Bi2Br2OsSb2 in I4/m, #87 by DFT-PBE => formation energy -0.23 eV/atom